Ca2ScPt7P3 in I-4m2, neutral Pt-on-P antisite (4-fold site), 26-atom cell by r2SCAN+D3(BJ)-ATM -> density of electronic states g(E) within roughly 0.4 eV on either side of the Fermi level 0.375 states/eV per atom
SnGe2Si4 in P1, As_Sn (next to 1 Ge, 1 Si and 2 Sn), sublattice concentration 1/4 by mBEEF -> density of electronic states g(E) within roughly 0.4 eV on either side of the Fermi level 0.188 states/eV per atom
SrAgCu2Sb2 in P-3m1, La_Sr, sublattice concentration 1/4 by DFT-PBEsol -> density of electronic states g(E) within roughly 0.4 eV on either side of the Fermi level 0.370 states/eV per atom
AlB2-type CrB2, Sc_Cr, sublattice concentration 1/8 by HISS -> density of electronic states g(E) within roughly 0.4 eV on either side of the Fermi level 0.161 states/eV per atom, spin polarization near the Fermi level 3.50 %, total spin magnetic moment of the cell 16.06 μB, largest single-site spin moment (m_max) 2.591 μB
LaIr2B2N in I4/mmm by DFT (LDA) -> density of electronic states g(E) within roughly 0.4 eV on either side of the Fermi level 0.193 states/eV per atom
Sr2AuIn3 in Cm, V_Au[0], simulation box of 24 atoms by r2SCAN+D3(BJ)-ATM -> density of electronic states g(E) within roughly 0.4 eV on either side of the Fermi level 0.436 states/eV per atom
Fe5Ga2Si in I4/mmm by vdW-DF2 -> density of electronic states g(E) within roughly 0.4 eV on either side of the Fermi level 0.808 states/eV per atom, spin polarization near the Fermi level 16.38 %, largest single-site spin moment (m_max) 1.973 μB
MoCuAl4 in I4/mmm, Cd_Al, sublattice concentration 1/16 by BEEF-vdW -> density of electronic states g(E) within roughly 0.4 eV on either side of the Fermi level 0.174 states/eV per atom
Cu2HfAs2 in P-3m1, He_i[0], simulation box of 30 atoms by DFT (r2SCAN) -> density of electronic states g(E) within roughly 0.4 eV on either side of the Fermi level 0.157 states/eV per atom
WMoCuAl9 in P312, neutral Al vacancy (site 1 of 4), 36-atom cell by DFT (r2SCAN) -> density of electronic states g(E) within roughly 0.4 eV on either side of the Fermi level 0.457 states/eV per atom
ordered W0.8Mo0.2 in I4/m, vanadium dopant on a Mo site, sublattice concentration 1/5 by DFT-PBEsol -> density of electronic states g(E) within roughly 0.4 eV on either side of the Fermi level 0.506 states/eV per atom
AgTaS3 in Cmcm by hybrid DFT (HSE06) (remark: doubtful: the average over energy may be far from the value at the Fermi level itself, and can even change the other way) -> density of electronic states g(E) within roughly 0.4 eV on either side of the Fermi level 0.012 states/eV per atom
HfZrFe4 in F-43m by DFT-PBEsol -> density of electronic states g(E) within roughly 0.4 eV on either side of the Fermi level 0.916 states/eV per atom, spin polarization near the Fermi level -14.63 %, largest single-site spin moment (m_max) 1.752 μB
Nb3TiC2Sn2 in P3m1 by MS-B86bl -> density of electronic states g(E) within roughly 0.4 eV on either side of the Fermi level 0.511 states/eV per atom
WPt5 in R32 by DFT-PBEsol -> density of electronic states g(E) within roughly 0.4 eV on either side of the Fermi level 0.861 states/eV per atom
Sr2CaPd3Sb4 in P-4m2, V_Sb[0] (site 2 of 3), simulation box of 30 atoms by HSE03 -> density of electronic states g(E) within roughly 0.4 eV on either side of the Fermi level 0.362 states/eV per atom